{"formula": "CaPtZn2", "sg": "R3m", "xc": "DFT-r2SCAN", "lattice constant a [Å]": 4.370, "lattice constant c [Å]": 15.04, "density [g/cm³]": 7.328, "mean distance to the nearest neighbour [Å]": 2.649, "shortest distance between two atoms [Å]": 2.523}
{"formula": "MgIr2", "sg": "P63/mmc", "case": "neutral iridium-site vacancy (VIr) (12-fold site), 36-atom simulation cell", "xc": "optPBE-vdW", "density of states within about 0.4 eV of the Fermi level [states/eV per atom]": 0.709}
{"formula": "ordered In0.625Ga0.375S", "sg": "Cm", "xc": "rev-vdW-DF2", "mean distance from Ga to its 4 nearest neighbours [Å]": 2.436, "mean distance from In to its 4 nearest neighbours [Å]": 2.578}
{"formula": "WGe2", "sg": "P6222", "xc": "DFT-PBEsol", "formation energy [eV per atom]": 0.04}
{"formula": "Ti2Co3Al", "sg": "P4/mmm", "case": "neutral antisite aluminum on the titanium sublattice (AlTi), 24-atom cell, chemical potentials of the pure elements", "xc": "DFT-PBEsol", "formation energy [eV]": -0.63}
{"formula": "ScMnGe", "sg": "Pnma", "xc": "HISS", "remark": "not the ground state", "calculated band gap [eV]": 0.00}
{"formula": "AgCu2Al4(10-11) surface", "sg": "R-3m", "case": "12.0-Å-thick slab", "xc": "DFT-r2SCAN", "mean distance to the nearest neighbour [Å]": 2.602, "distance between the film's outermost nuclei [Å]": 11.76, "shortest distance between two atoms [Å]": 2.427}
{"formula": "NiAuSn6(10-10) surface", "sg": "R-3", "case": "5.5-Å-thick slab", "xc": "DFT-r2SCAN", "work function [eV]": 4.33}
{"formula": "ordered FeCo2In0.75Ga0.25", "sg": "Pm-3m", "xc": "PET-OMat-S (machine-learned potential)", "shear modulus (Hill average) [GPa]": 64.89, "Young's modulus (Hill average) [GPa]": 172.0, "highest zone-centre vibration of the computed cell [cm⁻¹]": 268.3, "energy of mixing from FeCo2Ga and FeCo2In in the Fm-3m structure [meV/atom]": 3.486, "Poisson's ratio (Hill average)": 0.325, "longitudinal speed of sound in a polycrystal [km/s]": 5.299}
{"formula": "Ca7PbO4Po4", "sg": "I-42m", "xc": "DFT-r2SCAN", "mean electron effective mass [electron masses]": 0.43}
{"formula": "Ba2AuCu", "sg": "Amm2", "case": "neutral Au vacancy, 24-atom cell", "xc": "rev-vdW-DF2", "density of states within about 0.4 eV of the Fermi level [states/eV per atom]": 0.717}
{"formula": "Ge5Si2C", "sg": "Cm", "case": "neutral lithium interstitial (Li_{i}), 32-atom simulation cell", "xc": "DFT-HSE06", "density of states within about 0.4 eV of the Fermi level [states/eV per atom]": 0.087}